Calculated properties

compound  symmetry  functional  compression modulus [GPa]
C12H8Ag2N4  C2/c  r²SCAN+rVV10  38